We ran B3LYP on MnSiO3 clinopyroxene and found that its elastic stiffness constant C33 is 273 GPa, its elastic stiffness constant C44 is 60.0 GPa and its elastic stiffness constant C66 is 33.0 GPa.

When chalcopyrite GaCuSe2 is calculated with DFT (LDA), the elastic stiffness constant C33 is 105 GPa, the elastic stiffness constant C44 is 45.7 GPa and the elastic stiffness constant C66 is 46.4 GPa.

When lakargiite (ZrCaO3) is calculated with hybrid DFT (HSE06), the elastic stiffness constant C33 is 275 GPa, the elastic stiffness constant C44 is 86.8 GPa and the elastic stiffness constant C66 is 97.4 GPa.

When orthorhombic VInO4 is calculated with B3LYP, the elastic stiffness constant C33 is 142 GPa, the elastic stiffness constant C44 is 48.8 GPa and the elastic stiffness constant C66 is 38.0 GPa.